Computed values

At the MS-PBEl level, orthorhombic Fe₃Ir(100) (Pmmn) (8.0-Å-thick slab) (remark: doubtful) shows an E_vac − EF of 5.00 eV.
At the MS0 level, trigonal InGeGaTe₃ (P3m1) shows a DOS near EF (about ±0.4 eV) of 0.365 states/eV per atom.
At the r²SCAN level, monoclinic Ca₂V₃O₈ (C2/m) shows a net magnetic moment μ of 0.23 μ_B/atom.
At the r2SCAN+D3(BJ) level, a 2D sheet of orthorhombic AgCoCl₃ (Cmc2₁) (2-layer) (remark: not the ground state) shows a maximum atom-resolved spin moment of 2.546 μB.
At the optB88-vdW level, orthorhombic Nb₂Mo₃Si₁₀(001) (Fmmm) (11.4-Å-thick slab) shows an E_vac − EF of 3.73 eV.
According to r²SCAN, the neutral point defect V_Sc (next to 2 Ge, 3 Se and 1 Te) in monoclinic Sc₄GeTeSe₂ (P2/m) (supercell size: 32 atoms, reference: pure elements) has a formation energy E_f of 2.22 eV.
At the LAK level, the (010) surface of orthorhombic gallium niobate (GaNbO₄) (Pnc2) (9.3-Å-thick slab) shows an electron affinity (EA) of 5.22 eV.
At the PBEsol level, Pb substituting for In in Ti2In (I4/mmm) (1 in 9) shows a ΔE_sub of 0.20 eV.
At the PET-OMat-S (machine-learned potential) level, the neutral point defect Cuᵢ in rhombohedral Mg₃Zn₄S₅Se₂ (R3m) (supercell size: 42 atoms, reference: pure elements) shows a formation energy E_f of 1.78 eV.
At the optB88-vdW level, tetragonal Pt₂Pd (I4/mmm) shows a DOS near EF (about ±0.4 eV) of 1.545 states/eV per atom.
At the SOGGA level, the neutral point defect V_Mg (site 3 of 3) in tetragonal Mg₅In₄Ga (P4/mmm) (supercell size: 40 atoms, reference: pure elements) (remark: doubtful: it includes the strain energy of another functional's geometry) shows a formation energy E_f of 0.86 eV.
According to PBEsol, tetragonal Cs₄Cl₃Br (I4/mmm) has a unit cell dimension a of 6.972 Å and a unit-cell parameter c of 13.92 Å.
According to N12-SX, monoclinic Al₂Si₂O₇(010) (P2₁/c) (9.3-Å-thick slab) has a calculated direct band gap of 6.309 eV.
According to PBEsol, rhombohedral calcium zirconate (CaZrO₃) (R3̄) (remark: without LO-TO splitting) has a highest phonon wavenumber at q = 0 (without LO–TO splitting) of 645 cm-1.
According to PET-MAD-S 1.6+D3(BJ) (machine-learned potential), monoclinic Zn₄SnPbGe₂As₈ (C2) has a V/N of 23.8 A^3/atom.
At the r2SCAN+rVV10 level, the point defect Co_P in orthorhombic AgCu₂PS₄ (Pmn2₁) (sublattice concentration 1/4) shows a calculated maximum gap around the Fermi energy of 0.866 eV and a calculated HOMO-LUMO gap of 0.321 eV.
According to vdW-DF-cx, the (110) surface of ScNiSn (F-43m) (10.8 Å film) has a DOS near EF (about ±0.2 eV) of 0.760 states/eV per atom.
At the r²SCAN level, the point defect Al_Nb in α-NbPd₃ (sublattice concentration 1/9) shows a unit cell dimension a of 3.906 Å, a unit-cell parameter c of 7.968 Å, a mean distance between the dopant and its 12 nearest neighbours of 2.780 Å and a lattice volume change on a per-atom basis of -0.477 %.
According to PBEsol, a film, in (112̄0) orientation, of Ba₂AgSi (~9 Å thick, indexed on the ordered crystal's axes, outermost Ag replaced by Cu) has an E_vac − EF of 2.50 eV.
At the MACE-MPA-0 (machine-learned potential) level, La3IrNi2Sn3 (P-62m) shows a bulk elastic modulus of 80 GPa.
At the r²SCAN level, the neutral point defect V_Zr (site 2 of 2) in rhombohedral Zr₂Ti₂NbN₅ (R3m) (supercell of 40 atoms) (remark: doubtful: the cells may differ in a second way, such as a distortion that only some of them made, so their differences needn't come from the stated change) shows a DOS near EF (about ±0.4 eV) of 0.344 states/eV per atom.
At the HLE16 level, the (110) surface of GaTaO4 (I41md) (11.6 Å film) shows a calculated direct band gap of 2.832 eV.
At the LDA level, hexagonal Sc₆IrAs₂ (P6̄2m) (remark: doubtful: it includes the strain energy of another functional's geometry) shows a formation enthalpy of -0.97 eV atom⁻¹.
At the LDA level, the neutral point defect Ir_Zn in rhombohedral Sr₂IrZn (R3m) (supercell size: 28 atoms, reference: pure elements) (remark: doubtful: it includes the strain energy of another functional's geometry) shows a formation energy E_f of 0.59 eV.
According to r²SCAN, the neutral point defect Teᵢ in tetragonal Zn₄Se₃Te (I4̄2m) (supercell size: 32 atoms, reference: pure elements) has a formation energy E_f of 3.02 eV.
At the PET-MAD-S 1.6 (machine-learned potential) level, monoclinic Ba₃SrAu₄Sn₄ (C2/m) shows a Voigt–Reuss–Hill shear modulus of 23.38 GPa, a Hill Young's modulus EH of 59.83 GPa, a highest phonon frequency at q = 0 for the cell used in the calculation of 152.8 cm-1, a polycrystalline Poisson's ratio ν (Hill average) of 0.280, a polycrystalline longitudinal elastic wave velocity vl of 3.116 km s⁻¹ and a transverse acoustic velocity vT in polycrystalline form of 1.723 km s⁻¹.
According to HSE06, tetragonal Y₂Au₂Bi(101) (P4/mbm) (10.3-Å-thick slab) has a DOS near EF (about ±0.2 eV) of 0.453 states/eV per atom.
According to HSE06, Cs substituting for Ba in BaAgBi (P63/mmc) (1 in 8) has a calculated HOMO-LUMO gap of 0.000 eV.
At the PBEsol level, a (110) film of Zr3RhN (about 9 Å thick (on the ordered crystal's own axes), with Hf for the outermost Zr) shows an E_vac − EF of 3.46 eV.
According to BLYP, tetragonal Ir₅InAl₄(101) (P4/mmm) (8.8-Å-thick slab) (remark: doubtful: it includes the strain energy of another functional's geometry) has a surface energy σ of 1.92 J m⁻².
At the PBEsol level, monoclinic V₉Ir(100) (C2/m) (12.0-Å-thick slab) shows a surface energy σ of 3.47 J m⁻².
At the PBEsol+U+D3(BJ) level, monoclinic Li₅CuO₄ (C2/m) shows an electron effective mass m* of 1.11 m_0.